Relaxed structures from a DFT study of Ag at the coincidence interface of Cu(111) with O-terminated α-Al2O3(0001)

They can include metastable forms and reference structures, such as a clean host or a free molecule. Learned potentials proposed many of the starting structures, and made any amorphous part.

A slab (Al32Cu90O60), relaxed in r2SCAN with the first 33 atoms held:
182
Lattice="8.8491 2.1896 0 -6.3208 6.5688 0 0 0 36.83" pbc="T T F"
Al 1.896 1.819 15.084
Al 6.302 2.927 15.069
Al -1.266 5.081 15.069
Al 3.181 6.208 15.069
Al -0.605 2.545 15.293
Al 3.775 3.622 15.293
Al -3.803 5.859 15.293
Al 0.632 6.928 15.314
O 2.903 0.744 16.211
O 0.462 1.484 16.211
O 2.323 3.228 16.211
O 4.885 2.6 16.274
O -0.275 4.017 16.274
O 6.787 4.305 16.273
O -2.702 4.812 16.273
O 4.131 5.099 16.273
O 3.607 7.599 16.274
O 7.2 1.836 16.356
O 1.787 5.976 16.356
O -0.77 6.404 16.356
Cu 5.689 5.469 17.374
Cu 0.541 5.309 17.663
Cu 2.08 7.659 17.663
Cu -0.724 7.817 17.663
Cu 7.022 3.241 17.867
Cu 3.093 5.428 17.867
Cu -1.898 5.547 17.867
Cu 0.682 1.07 17.967
Cu 3.152 1.141 17.967
Cu -0.692 3.242 17.968
Cu 1.855 3.245 17.967
Cu 4.423 3.349 17.968
Cu -4.363 5.435 17.968
O -3.718 4.334 6.498
O 4.138 5.763 7.092
O -0.111 5.979 7.245
O 0.677 1.385 7.349
O -0.789 3.369 7.272
O 3.117 3.21 7.376
O 1.3 5.551 7.427
O -4.463 6.941 7.357
O 0.825 8.275 7.449
O -1.96 2.461 7.488
O 4.543 2.614 7.468
O -2.943 5.09 7.489
Al 6.335 3.03 8.122
Al 2.84 6.122 8.248
Al 2.048 1.953 8.284
Al -1.262 4.922 8.252
Al 0.494 7.05 8.675
Al -0.567 2.43 8.819
Al -3.872 5.898 8.85
Al 3.883 3.585 8.968
O 0.989 2.91 9.516
O -2.222 6.159 9.515
O 2.163 7.228 9.519
O 5.421 4.006 9.583
O 2.784 4.835 9.562
O 4.498 6.565 9.631
O 5.855 1.594 9.675
O 3.26 2.112 9.69
O 7.698 3.22 9.66
O -1.606 3.739 9.666
O 0.093 5.467 9.655
O 1.493 0.487 9.776
Al -3.138 3.327 10.53
Al 1.254 4.404 10.527
Al -1.887 7.624 10.58
Al 2.509 8.733 10.559
Al 6.323 2.909 10.941
Al -1.232 5.105 10.945
Al 3.184 6.213 10.945
Al 1.89 1.796 11.012
O -2.187 2.271 11.835
O 4.815 2.453 11.843
O 2.251 3.375 11.804
O -0.086 4.031 11.837
O -2.766 4.653 11.816
O 4.327 5.122 11.806
O 1.668 5.741 11.812
O 1.156 8.4 11.842
O 0.368 1.359 11.855
O -0.919 6.632 11.86
O -3.247 7.306 11.862
O 3.488 7.73 11.853
Al -0.641 2.554 12.737
Al 3.795 3.647 12.731
Al -3.796 5.828 12.739
Al 0.637 6.923 12.738
Al 8.843 2.192 13.208
Al 1.269 4.367 13.193
Al 5.692 5.463 13.181
Al -1.899 7.656 13.216
O 3.371 2.294 14.024
O 0.75 2.866 14.025
O -1.606 3.583 14.047
O -4.197 4.47 14.044
O 2.824 4.699 14.038
O -4.758 6.869 14.027
O -1.065 1.185 14.055
O 5.17 3.974 14.052
O 0.236 5.565 14.072
O -2.396 6.144 14.059
O 2.011 7.26 14.08
O -0.345 7.955 14.082
Cu 0.633 6.927 19.706
Cu -1.93 2.525 19.892
Cu 5.696 2.531 19.898
Cu 8.221 2.516 19.903
Cu -3.122 4.724 19.895
Cu -0.619 4.753 19.9
Cu 1.867 4.753 19.907
Cu 4.419 4.781 19.894
Cu -1.867 6.947 19.905
Cu 3.141 6.931 19.9
Cu 0.62 2.539 19.977
Cu 3.159 2.569 19.978
Cu -4.407 6.923 19.978
Cu 6.945 1.795 21.935
Cu -0.613 6.193 21.942
Cu 1.882 6.21 21.946
Cu -0.647 1.798 21.98
Cu 1.899 1.818 22.02
Cu 4.428 1.815 21.987
Cu -1.888 3.991 21.957
Cu 0.633 4.006 21.993
Cu 3.154 4.03 21.991
Cu 5.673 4.004 21.954
Cu -5.692 6.195 21.986
Cu -3.138 6.19 21.987
Cu 4.427 6.21 21.96
Cu 0.63 1.09 24.046
Cu -0.638 3.265 24.037
Cu 4.419 3.278 24.039
Cu 6.938 3.266 24.015
Cu -4.43 5.473 24.038
Cu -1.892 5.451 24.028
Cu 0.63 5.458 24.04
Cu 3.148 5.483 24.038
Cu 5.675 5.466 24.021
Cu -0.632 7.638 24.024
Cu 1.884 7.657 24.03
Cu 3.168 1.083 24.052
Cu 1.902 3.28 24.063
Cu -1.935 2.54 26.072
Cu 3.176 2.535 26.122
Cu 5.691 2.512 26.075
Cu 0.631 2.558 26.108
Cu 8.222 2.562 26.078
Cu -3.187 4.735 26.091
Cu -0.655 4.712 26.11
Cu 1.89 4.734 26.128
Cu 4.396 4.733 26.094
Cu -4.416 6.94 26.103
Cu -1.892 6.895 26.097
Cu 0.636 6.901 26.096
Cu 3.149 6.946 26.11
Cu 7.046 1.799 28.107
Cu -0.706 1.896 28.11
Cu 5.617 3.9 28.106
Cu 4.472 1.717 28.167
Cu 1.875 1.858 28.172
Cu 3.126 3.946 28.189
Cu -2.016 3.985 28.162
Cu 0.581 4.046 28.188
Cu -3.17 6.19 28.179
Cu -0.604 6.165 28.163
Cu 1.95 6.201 28.187
Cu 4.382 6.163 28.162
Cu -5.651 6.288 28.164
Cu 2.053 0.611 30.222
Cu 4.02 2.765 30.244
Cu 1.561 3.238 30.234
Cu -0.895 3.921 30.247
Cu -3.457 4.761 30.215
Cu 3.359 5.221 30.226
Cu 0.745 5.8 30.23
Cu -1.761 6.686 30.218
Cu 2.541 7.591 30.249
Cu -0.373 1.323 30.344
Cu 6.375 1.904 30.336
Cu 6.027 4.503 30.32

A slab (AgAl32Cu89O60), relaxed in r2SCAN with the first 33 atoms held:
182
Lattice="8.8491 2.1896 0 -6.3208 6.5688 0 0 0 36.83" pbc="T T F"
Al 1.896 1.819 15.084
Al 6.302 2.927 15.069
Al -1.266 5.081 15.069
Al 3.181 6.208 15.069
Al -0.605 2.545 15.293
Al 3.775 3.622 15.293
Al -3.803 5.859 15.293
Al 0.632 6.928 15.314
O 2.903 0.744 16.211
O 0.462 1.484 16.211
O 2.323 3.228 16.211
O 4.885 2.6 16.274
O -0.275 4.017 16.274
O 6.787 4.305 16.273
O -2.702 4.812 16.273
O 4.131 5.099 16.273
O 3.607 7.599 16.274
O 7.2 1.836 16.356
O 1.787 5.976 16.356
O -0.77 6.404 16.356
Cu 5.689 5.469 17.374
Cu 0.541 5.309 17.663
Cu 2.08 7.659 17.663
Cu -0.724 7.817 17.663
Cu 7.022 3.241 17.867
Cu 3.093 5.428 17.867
Cu -1.898 5.547 17.867
Cu 0.682 1.07 17.967
Cu 3.152 1.141 17.967
Cu -0.692 3.242 17.968
Cu 1.855 3.245 17.967
Cu 4.423 3.349 17.968
Cu -4.363 5.435 17.968
O -3.721 4.331 6.499
O 4.138 5.759 7.095
O -0.114 5.979 7.246
O 0.677 1.387 7.348
O -0.79 3.369 7.271
O 3.117 3.208 7.375
O 1.296 5.547 7.426
O -4.466 6.941 7.357
O 0.825 8.272 7.449
O -1.959 2.459 7.487
O 4.544 2.613 7.468
O -2.945 5.09 7.488
Al 6.336 3.029 8.123
Al 2.836 6.121 8.245
Al 2.047 1.953 8.284
Al -1.264 4.922 8.251
Al 0.492 7.049 8.676
Al -0.567 2.43 8.818
Al -3.873 5.897 8.849
Al 3.884 3.586 8.966
O 0.989 2.91 9.516
O -2.223 6.159 9.513
O 2.163 7.228 9.518
O 5.42 4.006 9.583
O 2.784 4.835 9.56
O 4.499 6.566 9.633
O 5.854 1.594 9.674
O 3.26 2.113 9.69
O 7.698 3.22 9.659
O -1.606 3.739 9.665
O 0.093 5.468 9.655
O 1.492 0.488 9.776
Al -3.138 3.327 10.529
Al 1.254 4.404 10.526
Al -1.888 7.624 10.58
Al 2.509 8.733 10.558
Al 6.323 2.909 10.941
Al -1.232 5.104 10.945
Al 3.185 6.213 10.944
Al 1.89 1.797 11.011
O -2.187 2.271 11.835
O 4.815 2.453 11.843
O 2.251 3.375 11.804
O -0.086 4.031 11.837
O -2.765 4.653 11.816
O 4.327 5.122 11.806
O 1.669 5.741 11.812
O 1.156 8.4 11.841
O 0.368 1.359 11.854
O -0.919 6.632 11.86
O -3.247 7.306 11.862
O 3.488 7.73 11.852
Al -0.641 2.555 12.737
Al 3.795 3.647 12.731
Al -3.796 5.828 12.739
Al 0.637 6.922 12.738
Al 8.843 2.192 13.208
Al 1.269 4.367 13.193
Al 5.692 5.463 13.181
Al -1.899 7.656 13.215
O 3.371 2.294 14.024
O 0.75 2.866 14.025
O -1.606 3.583 14.047
O -4.197 4.47 14.043
O 2.824 4.699 14.038
O -4.758 6.869 14.027
O -1.065 1.185 14.055
O 5.17 3.974 14.052
O 0.236 5.565 14.072
O -2.396 6.144 14.059
O 2.011 7.261 14.08
O -0.345 7.955 14.082
Cu 0.631 6.926 19.709
Cu -1.933 2.523 19.891
Cu 5.694 2.529 19.898
Cu 8.218 2.515 19.904
Cu -3.124 4.721 19.894
Cu -0.621 4.752 19.901
Cu 1.865 4.753 19.906
Cu 4.416 4.779 19.893
Cu -1.869 6.944 19.906
Cu 3.139 6.93 19.9
Cu 0.617 2.538 19.978
Cu 3.157 2.565 19.977
Cu -4.41 6.921 19.977
Cu 6.939 1.793 21.941
Cu -0.617 6.191 21.948
Cu 1.879 6.208 21.947
Cu -0.653 1.797 21.983
Cu 1.893 1.814 22.019
Cu 4.424 1.809 21.987
Cu -1.891 3.988 21.958
Cu 0.63 4.006 21.994
Cu 3.15 4.025 21.987
Cu 5.669 3.999 21.953
Cu -5.699 6.191 21.987
Cu -3.142 6.184 21.985
Cu 4.424 6.204 21.956
Cu 0.618 1.085 24.046
Cu 3.159 1.069 24.046
Cu -0.637 3.267 24.041
Cu 4.416 3.267 24.032
Cu 6.932 3.264 24.022
Cu -1.895 5.446 24.031
Cu -4.44 5.461 24.03
Cu 0.628 5.462 24.047
Cu 3.145 5.474 24.032
Cu 5.675 5.456 24.016
Cu -0.641 7.635 24.038
Cu 1.874 7.655 24.037
Cu 1.897 3.276 24.057
Cu -1.913 2.547 26.079
Cu 3.171 2.51 26.097
Cu 5.689 2.518 26.092
Cu 0.639 2.55 26.11
Cu 8.205 2.563 26.093
Cu -3.203 4.718 26.074
Cu -0.645 4.725 26.116
Cu 1.888 4.724 26.123
Cu 4.402 4.712 26.079
Cu -4.441 6.916 26.09
Cu -1.909 6.886 26.109
Cu 0.622 6.912 26.126
Cu 3.125 6.926 26.101
Cu -0.638 1.912 28.149
Cu -2.006 4.049 28.13
Cu 5.688 3.972 28.108
Cu 4.322 6.119 28.134
Cu -5.708 6.228 28.15
Cu 4.489 1.742 28.164
Cu 1.922 1.79 28.162
Cu 7.038 1.831 28.166
Cu 3.143 3.892 28.15
Cu 0.58 4.019 28.193
Cu -3.235 6.148 28.155
Cu 1.884 6.14 28.199
Cu -0.635 6.2 28.194
Cu 3.559 2.397 30.248
Cu 1.098 2.777 30.229
Cu -3.637 4.485 30.246
Cu 3.253 4.985 30.239
Cu -2.036 6.401 30.226
Cu -4.501 6.943 30.215
Cu 2.537 7.352 30.229
Cu -0.8 0.923 30.279
Cu 6.006 1.588 30.271
Cu -1.278 3.422 30.269
Cu 5.582 4.077 30.453
Ag 0.552 5.485 30.455

A slab (AgAl32Cu89O60), relaxed in r2SCAN with the first 33 atoms held:
182
Lattice="8.8491 2.1896 0 -6.3208 6.5688 0 0 0 36.83" pbc="T T F"
Al 1.896 1.819 15.084
Al 6.302 2.927 15.069
Al -1.266 5.081 15.069
Al 3.181 6.208 15.069
Al -0.605 2.545 15.293
Al 3.775 3.622 15.293
Al -3.803 5.859 15.293
Al 0.632 6.928 15.314
O 2.903 0.744 16.211
O 0.462 1.484 16.211
O 2.323 3.228 16.211
O 4.885 2.6 16.274
O -0.275 4.017 16.274
O 6.787 4.305 16.273
O -2.702 4.812 16.273
O 4.131 5.099 16.273
O 3.607 7.599 16.274
O 7.2 1.836 16.356
O 1.787 5.976 16.356
O -0.77 6.404 16.356
Cu 5.689 5.469 17.374
Cu 0.541 5.309 17.663
Cu 2.08 7.659 17.663
Cu -0.724 7.817 17.663
Cu 7.022 3.241 17.867
Cu 3.093 5.428 17.867
Cu -1.898 5.547 17.867
Cu 0.682 1.07 17.967
Cu 3.152 1.141 17.967
Cu -0.692 3.242 17.968
Cu 1.855 3.245 17.967
Cu 4.423 3.349 17.968
Cu -4.363 5.435 17.968
O -3.718 4.334 6.497
O 4.136 5.764 7.089
O -0.113 5.979 7.245
O 0.677 1.385 7.348
O -0.789 3.369 7.272
O 3.117 3.211 7.376
O 1.299 5.552 7.427
O -4.462 6.942 7.357
O 0.825 8.275 7.448
O -1.96 2.461 7.487
O 4.543 2.616 7.467
O -2.944 5.089 7.49
Al 6.335 3.03 8.121
Al 2.84 6.123 8.248
Al 2.047 1.954 8.283
Al -1.262 4.922 8.252
Al 0.494 7.05 8.674
Al -0.567 2.43 8.819
Al -3.872 5.899 8.849
Al 3.883 3.585 8.968
O 0.989 2.91 9.516
O -2.222 6.159 9.514
O 2.163 7.228 9.519
O 5.421 4.006 9.583
O 2.784 4.835 9.562
O 4.498 6.565 9.631
O 5.854 1.594 9.674
O 3.26 2.112 9.69
O 7.698 3.22 9.659
O -1.607 3.739 9.665
O 0.093 5.467 9.654
O 1.492 0.487 9.776
Al -3.138 3.328 10.529
Al 1.254 4.404 10.527
Al -1.887 7.624 10.58
Al 2.509 8.733 10.559
Al 6.323 2.909 10.94
Al -1.232 5.105 10.945
Al 3.184 6.213 10.945
Al 1.89 1.796 11.012
O -2.187 2.271 11.835
O 4.815 2.453 11.842
O 2.251 3.375 11.804
O -0.086 4.031 11.837
O -2.766 4.653 11.816
O 4.327 5.122 11.806
O 1.669 5.741 11.812
O 1.156 8.4 11.841
O 0.368 1.359 11.855
O -0.919 6.632 11.86
O -3.247 7.306 11.862
O 3.488 7.73 11.852
Al -0.641 2.555 12.737
Al 3.795 3.647 12.731
Al -3.795 5.828 12.739
Al 0.637 6.923 12.738
Al 8.843 2.192 13.208
Al 1.269 4.367 13.193
Al 5.692 5.463 13.181
Al -1.899 7.656 13.215
O 3.371 2.294 14.024
O 0.75 2.866 14.025
O -1.606 3.583 14.047
O -4.197 4.47 14.043
O 2.824 4.699 14.038
O -4.758 6.869 14.027
O -1.065 1.185 14.055
O 5.17 3.974 14.052
O 0.236 5.565 14.072
O -2.396 6.144 14.059
O 2.011 7.26 14.08
O -0.345 7.955 14.082
Cu 0.633 6.927 19.708
Cu -1.93 2.523 19.894
Cu 5.696 2.531 19.899
Cu 8.22 2.515 19.904
Cu -3.121 4.722 19.894
Cu -0.619 4.753 19.901
Cu 1.867 4.752 19.906
Cu 4.42 4.78 19.894
Cu -1.867 6.947 19.904
Cu 3.142 6.93 19.899
Cu 0.618 2.538 19.977
Cu 3.159 2.567 19.977
Cu -4.407 6.922 19.975
Cu 6.943 1.796 21.941
Cu -0.614 6.196 21.944
Cu 1.884 6.209 21.943
Cu -0.65 1.796 21.986
Cu 1.896 1.814 22.015
Cu 4.426 1.814 21.989
Cu -1.888 3.989 21.96
Cu 0.632 4.006 21.99
Cu 3.155 4.027 21.987
Cu 5.673 4.001 21.96
Cu -5.692 6.191 21.984
Cu -3.138 6.187 21.982
Cu 4.431 6.205 21.959
Cu 0.627 1.084 24.045
Cu 3.162 1.074 24.045
Cu -0.634 3.264 24.042
Cu 1.902 3.276 24.048
Cu 4.421 3.274 24.045
Cu 6.936 3.268 24.034
Cu -1.892 5.447 24.024
Cu -4.43 5.464 24.032
Cu 0.632 5.464 24.03
Cu 3.154 5.477 24.032
Cu 5.681 5.457 24.033
Cu -0.638 7.644 24.035
Cu 1.881 7.659 24.026
Cu 3.176 2.512 26.1
Cu 5.693 2.525 26.111
Cu -1.905 2.55 26.106
Cu 0.653 2.55 26.101
Cu 8.216 2.567 26.091
Cu -3.196 4.718 26.085
Cu -0.639 4.727 26.096
Cu 1.889 4.726 26.099
Cu 4.399 4.721 26.107
Cu -4.431 6.914 26.097
Cu -1.903 6.88 26.094
Cu 0.628 6.916 26.095
Cu 3.127 6.937 26.09
Cu 7.073 1.785 28.149
Cu -0.571 1.902 28.146
Cu -1.958 4.113 28.146
Cu 4.288 6.201 28.144
Cu 4.462 1.681 28.151
Cu 1.93 1.77 28.176
Cu 3.065 3.886 28.153
Cu 0.569 4.019 28.177
Cu 1.887 6.124 28.173
Cu -5.697 6.239 28.173
Cu -3.221 6.154 28.172
Cu -0.59 6.209 28.173
Ag 5.672 3.992 28.397
Cu 1.283 2.916 30.22
Cu 0.628 5.455 30.215
Cu -1.901 6.181 30.215
Cu -4.429 6.914 30.219
Cu 2.512 7.282 30.215
Cu -0.748 0.896 30.276
Cu 3.7 2.363 30.28
Cu -1.151 3.442 30.265
Cu -3.573 4.343 30.266
Cu 3.269 4.911 30.271
Cu -0.216 8.01 30.275
Cu 5.699 3.994 30.864

A slab (Al32Cu90O60), relaxed in r2SCAN with the first 33 atoms held:
182
Lattice="8.8491 2.1896 0 -6.3208 6.5688 0 0 0 36.83" pbc="T T F"
Al 1.896 1.819 15.084
Al 6.302 2.927 15.069
Al -1.266 5.081 15.069
Al 3.181 6.208 15.069
Al -0.605 2.545 15.293
Al 3.775 3.622 15.293
Al -3.803 5.859 15.293
Al 0.632 6.928 15.314
O 2.903 0.744 16.211
O 0.462 1.484 16.211
O 2.323 3.228 16.211
O 4.885 2.6 16.274
O -0.275 4.017 16.274
O 6.787 4.305 16.273
O -2.702 4.812 16.273
O 4.131 5.099 16.273
O 3.607 7.599 16.274
O 7.2 1.836 16.356
O 1.787 5.976 16.356
O -0.77 6.404 16.356
Cu 5.689 5.469 17.374
Cu 0.541 5.309 17.663
Cu 2.08 7.659 17.663
Cu -0.724 7.817 17.663
Cu 7.022 3.241 17.867
Cu 3.093 5.428 17.867
Cu -1.898 5.547 17.867
Cu 0.682 1.07 17.967
Cu 3.152 1.141 17.967
Cu -0.692 3.242 17.968
Cu 1.855 3.245 17.967
Cu 4.423 3.349 17.968
Cu -4.363 5.435 17.968
O -3.717 4.335 6.498
O 4.138 5.765 7.09
O -0.111 5.978 7.245
O 0.678 1.385 7.348
O -0.789 3.369 7.272
O 3.118 3.211 7.376
O 1.3 5.551 7.428
O -4.462 6.942 7.357
O 0.825 8.274 7.449
O -1.96 2.461 7.488
O 4.543 2.614 7.468
O -2.943 5.09 7.49
Al 6.335 3.03 8.121
Al 2.841 6.123 8.248
Al 2.048 1.954 8.283
Al -1.261 4.922 8.252
Al 0.494 7.05 8.675
Al -0.567 2.43 8.819
Al -3.872 5.899 8.85
Al 3.883 3.585 8.969
O 0.989 2.91 9.516
O -2.222 6.159 9.515
O 2.164 7.228 9.52
O 5.421 4.006 9.583
O 2.784 4.835 9.562
O 4.498 6.565 9.631
O 5.855 1.594 9.674
O 3.26 2.112 9.691
O 7.699 3.22 9.66
O -1.606 3.739 9.666
O 0.093 5.467 9.655
O 1.492 0.487 9.776
Al -3.138 3.328 10.53
Al 1.254 4.404 10.527
Al -1.887 7.624 10.58
Al 2.509 8.733 10.559
Al 6.323 2.909 10.941
Al -1.232 5.105 10.945
Al 3.184 6.214 10.945
Al 1.89 1.796 11.012
O -2.187 2.271 11.835
O 4.815 2.453 11.843
O 2.251 3.375 11.804
O -0.086 4.031 11.837
O -2.766 4.653 11.816
O 4.327 5.122 11.806
O 1.668 5.741 11.813
O 1.156 8.4 11.842
O 0.368 1.359 11.855
O -0.919 6.632 11.86
O -3.247 7.306 11.862
O 3.488 7.73 11.853
Al -0.641 2.555 12.737
Al 3.795 3.647 12.731
Al -3.795 5.828 12.739
Al 0.637 6.923 12.738
Al 8.843 2.192 13.208
Al 1.269 4.367 13.193
Al 5.692 5.463 13.181
Al -1.899 7.656 13.216
O 3.371 2.294 14.024
O 0.75 2.866 14.025
O -1.606 3.583 14.047
O -4.197 4.47 14.043
O 2.824 4.699 14.038
O -4.758 6.869 14.027
O -1.065 1.185 14.055
O 5.17 3.974 14.052
O 0.236 5.565 14.072
O -2.396 6.144 14.059
O 2.011 7.26 14.08
O -0.345 7.955 14.082
Cu 0.624 6.928 19.706
Cu -1.938 2.525 19.891
Cu 5.688 2.531 19.897
Cu 8.213 2.517 19.903
Cu -3.13 4.723 19.896
Cu -0.627 4.752 19.901
Cu 1.858 4.754 19.905
Cu 4.41 4.781 19.895
Cu -1.876 6.947 19.906
Cu 3.134 6.932 19.899
Cu 0.611 2.539 19.978
Cu 3.15 2.569 19.978
Cu -4.415 6.923 19.978
Cu 6.929 1.796 21.935
Cu -0.63 6.193 21.944
Cu 1.864 6.211 21.943
Cu -0.663 1.798 21.984
Cu 1.882 1.818 22.022
Cu 4.411 1.814 21.986
Cu -1.905 3.989 21.96
Cu 0.615 4.006 21.996
Cu 3.134 4.03 21.989
Cu 5.656 4.002 21.953
Cu -5.707 6.195 21.987
Cu -3.154 6.189 21.987
Cu 4.411 6.208 21.959
Cu -0.66 3.262 24.045
Cu 4.39 3.277 24.034
Cu 6.914 3.266 24.017
Cu -1.913 5.445 24.029
Cu -4.45 5.468 24.038
Cu 0.605 5.461 24.041
Cu 3.12 5.484 24.033
Cu 5.651 5.46 24.022
Cu -0.657 7.64 24.022
Cu 1.861 7.661 24.027
Cu 0.609 1.087 24.052
Cu 3.144 1.079 24.052
Cu 1.873 3.28 24.066
Cu -1.961 2.537 26.084
Cu 0.601 2.547 26.125
Cu 3.135 2.525 26.115
Cu 5.649 2.524 26.069
Cu 8.193 2.568 26.084
Cu -3.211 4.72 26.093
Cu -0.672 4.708 26.116
Cu 1.857 4.735 26.127
Cu 4.353 4.736 26.086
Cu -4.441 6.921 26.11
Cu -1.915 6.88 26.09
Cu 0.609 6.917 26.092
Cu 3.12 6.948 26.102
Cu 4.431 1.689 28.131
Cu 6.971 1.856 28.097
Cu 5.539 3.95 28.103
Cu 1.842 1.795 28.179
Cu -0.756 1.903 28.153
Cu 3.086 3.905 28.185
Cu -2.009 3.997 28.167
Cu 0.589 4.016 28.197
Cu -3.178 6.147 28.178
Cu -0.579 6.168 28.16
Cu 1.914 6.21 28.174
Cu 4.335 6.181 28.168
Cu -5.713 6.273 28.174
Cu 1.677 3.117 30.228
Cu -0.813 3.68 30.224
Cu -3.354 4.557 30.222
Cu 3.586 4.992 30.241
Cu 0.844 5.593 30.229
Cu -1.69 6.487 30.231
Cu -4.141 7.06 30.227
Cu 2.809 7.339 30.247
Cu -0.247 1.056 30.278
Cu 4.154 2.554 30.282
Cu 6.209 4.177 30.325
Cu 0.231 8.127 30.371
